Simulation summary

r2SCAN meta-GGA run on AlCrO3 [R-3], (10-17) surface finished: γ_surf = 2.11 J m⁻²